Computed values

N12 gives Cd₂Hg₃S₂Se₃ (space group #8) (-1.2% biaxial strain in the (100) plane) a calculated band gap Eg of 0.0 eV. PET-OMat-S (machine-learned potential) predicts that Ga₂InSe₄ (space group #111) (+1.2% biaxial strain in the (100) plane) has a mean atomic volume of 29 Å³ per atom. TASK gives Br₆Li₂Zr (space group #162) a hole eff. mass (directional harmonic avg.) of 1.165 m_0. r2SCAN+D3(BJ) gives C₄GeN₄O₄ (space group #14) (on the lattice of C4N4O4Si) a mean nearest-neighbour distance of 1.224 Å and an avg. NN distance at the Ge site (4 neighbors) of 1.788 Å. GGA-PBEsol predicts that Mn3Si2 (space group R-3m) has a lowest q = 0 optical phonon frequency ν_opt (minus sign if imaginary) of 150.2 cm^-1. In experiments on unstrained MnPt (P4/mmm), the ordered moment is 4.3 μB (for Mn, atomically ordered). HSE gives CuAu-I-type MnPt (+2.25% uniaxial strain along [100]) (remark: doubtful: the run may have ended in a false, metastable or unconverged electronic or spin state) a DOS near EF (about ±0.4 eV) of 0.227 states/eV per atom and a largest local magnetic moment (spin contribution) of 4.420 Bohr magnetons. SevenNet-l3i5 (machine-learned potential) predicts that BiCaFSe₂ (space group #129) has an elastic tensor component C44 of 8.82 GPa, a Poisson's ratio (Voigt–Reuss–Hill average) of 0.332, a longitudinal acoustic velocity (polycrystalline average) of 3.448 km s⁻¹, a transverse acoustic velocity vT in polycrystalline form of 1.728 km s⁻¹ and a θD^el of 199.0 K. r²SCAN predicts that CoGa₄Mn₃Y₂ (space group #115) (remark: not the ground state) has a ρ of 6.302 g cm⁻³, a mean nearest-neighbour distance of 2.629 Å, a unit cell dimension a of 4.000 Å, a lattice parameter c of 11.21 Å and an avg. NN distance at the Ga site (5 neighbors) of 2.525 Å. TASK predicts that C₁₄H₁₄Cl₂HgN₂O (space group #2) (at 3 GPa) (remark: doubtful) has an electron band mass of 2.80 m_0. r²SCAN gives kyanite (Al2SiO5) (space group P-1) (+3% uniaxial strain along [010], other dimensions held) an electron band mass of 0.41 m_0. HSE predicts that SrCaLa2Ag2Se6 (space group Pm) has a ρ of 5.565 g cm⁻³, a mean nearest-neighbour distance of 2.830 Å, a unit cell dimension a of 8.679 Å, a b lattice parameter of 4.154 Å, a lattice parameter c of 9.263 Å and a conventional unit cell angle β of 101.9 deg. HISS predicts that PdPt₃Si₄ (space group #8) has a calculated band gap Eg of 0.0 eV. rev-vdW-DF2 gives CoITe (space group #11) a mean atomic volume of 25 Å³ per atom. r²SCAN predicts that Al₃InSTe₅ (space group #8) (at 3 GPa) (remark: doubtful) has an electron band mass of 0.26 m_0. r²SCAN gives PPbPt₅ (space group #123) (+1.2% biaxial strain in the (110) plane) an out-of-plane strain ε⊥ for the (110) orientation of -0.758 %. HSE predicts that HgNa₂SSe₃Sn (space group #8) (remark: doubtful: it includes the strain energy of another functional's geometry) has an E_form of -0.7 eV per atom. vdW-DF-cx predicts that Sc4CGa2 (space group I4/mmm) has a mean atomic volume of 19 Å³ per atom. SevenNet-0 (machine-learned potential) gives Al₂LuPd₅ (space group #139) a mean atomic volume of 16 Å³ per atom. r2SCAN+D3(BJ) gives Bi₄SSeTe₄ (space group #8) an avg. NN distance at the Bi site (6 neighbors) of 3.090 Å. TM predicts that Co₄NiPd₃ (space group #166) has a total magnetic moment per atom of 1.1 μB/atom. GGA-PBEsol predicts that AlIn₂Mn₅ (space group #139) has a bulk modulus of 142 GPa. PET-OMat-S (machine-learned potential) predicts that Ba₃NiO₄ (space group #167) has a mean atomic volume of 19 Å³ per atom. HISS gives A15 CoV₃ (+2% biaxial strain in the (110) plane, other dimensions held) a calculated band gap Eg of 0.0 eV. TM predicts that Ge₃Sn (space group #122) has a DOS near EF (about ±0.2 eV) of 0.014 states/eV per atom.